First-principles data

According to DFT-PBEsol, polar orthorhombic (Pca21) Hf0.5Zr0.5O2 with Ag on 6.25% of the cation sites and compensating vacancies on 4.69% of the O sites (stress-free, one quasi-random Hf15Zr15Ag2O61 cell) has an εr^S (static, mean) of 26.5, a low-frequency dielectric constant along [100], the long axis, at constant strain of 22.4, a static dielectric constant along b at fixed strain of 26.3 and a static k value along the polar c axis at fixed strain of 30.9.
At the DFT-HSE06 level, Mg-doped monoclinic Hf0.75Zr0.25O2 (P21/c) with Mg on 6.25% of cation sites and charge-compensating vacancies on 3.12% of O sites (σ = 0, single SQS configuration, Hf23Zr7Mg2O62) shows an εr^S (static, mean) of 16.8, a lowest principal clamped static permittivity ε^S of 14.8, an intermediate principal value of the clamped static dielectric tensor of 17.4 and a maximum principal value of the clamped static dielectric tensor (constant strain) of 18.3.
At the DFT (LDA) level, Y/P co-substituted HfO2 (monoclinic, P21/c) with cation fractions of 3.12% and 3.12%, respectively (σ = 0, single SQS configuration, Hf30YPO64) shows an εr^S (static, mean) of 17.0, a lowest principal clamped static permittivity ε^S of 14.5, an intermediate principal value of the clamped static dielectric tensor of 17.5 and a maximum principal value of the clamped static dielectric tensor (constant strain) of 19.2.
According to DFT-PBEsol, C-substituted perovskite BaTiO3 (1 C on Ti sites per 8 formula units) (single-domain R3m phase at 0 K, strain fixed at the stress-free geometry, pseudocubic a ≤ b ≤ c) (remark: the same calculation in r2SCAN+rVV10 missed its lab check; functionals give different forms of the perovskite cell; the cell is polar, so this may be a frozen ferroelectric's response) has a directionally averaged static relative permittivity εr of 47.1, a static dielectric constant along a of 47.1, a total (electronic + ionic) dielectric constant along b of 47.1 and a c-axis static dielectric constant of 47.1.
At the DFT-PBEsol level, perovskite CaTiO3 with 1 Ce for Ti in 8 formula units (stress-free, space group P1, pseudocubic axes a ≤ b ≤ c, single domain at 0 K and fixed strain) (remark: the same calculation in r2SCAN+rVV10 missed its lab check; the cell is polar, so this may be a frozen ferroelectric's response; r2SCAN+rVV10 overestimates undoped CaTiO3's permittivity) shows a directionally averaged static relative permittivity εr of 65.1, a static dielectric constant along a of 69.1, a total (electronic + ionic) dielectric constant along b of 66.6 and a c-axis static dielectric constant of 59.6.
According to DFT (LDA), a perovskite BaZrO3 supercell of 8 formula units with 1 Zr replaced by Zn and another 2 by Nb (lowest-energy arrangement among those sampled, no residual stress, space group P4/m, pseudocubic axes a ≤ b ≤ c, single domain, 0 K, constant-strain conditions) (remark: the same calculation in r2SCAN+rVV10 missed its lab check) has a directionally averaged static relative permittivity εr of 63.5, a static dielectric constant along a of 56.9, a total (electronic + ionic) dielectric constant along b of 66.8 and a c-axis static dielectric constant of 66.8.
According to DFT-PBEsol, silicon and cerium co-doped tetragonal-phase HfO2 (P42/nmc), at 3.12% and 3.12% of cation sites, respectively (σ = 0, single SQS configuration, Hf30SiCeO64) (remark: the same calculation in r2SCAN+rVV10 missed its lab check; the tetragonal cell is distorted, and is tetragonal only on average) has an εr^S (static, mean) of 28.5, a lowest principal clamped static permittivity ε^S of 20.0, an intermediate principal value of the clamped static dielectric tensor of 30.0 and a maximum principal value of the clamped static dielectric tensor (constant strain) of 35.5.
At the DFT (LDA) level, a (100)-oriented anatase TiO2/GeO2 superlattice (3 and 1 cation planes in turn, stress-free, space group Pmma, the ideal anatase cell's axes, single domain at 0 K and fixed strain) (remark: the same calculation in r2SCAN+rVV10 missed its lab check) shows a directionally averaged static relative permittivity εr of 29.3, a static dielectric constant along the stacking direction of 30.7, a static dielectric constant along a of 30.7, a total (electronic + ionic) dielectric constant along b of 36.6 and a c-axis static dielectric constant of 20.6.